Calculations on Al(NMe2)3 adsorbed on α-cristobalite SiO2(101) with 2.4 OSiMe3 and 2.4 OH per nm² (coverage 0.61 per nm², intact) with RPBE-D3//r²SCAN+rVV10 (remark: not checked against measurements; distant slab atoms move, so it may depend on the cell's size; one of several forms of this termination; counts from the monomer, though the vapour can be largely dimers) yield an electronic adsorption energy ΔE_ads, exothermic negative of -0.80 eV.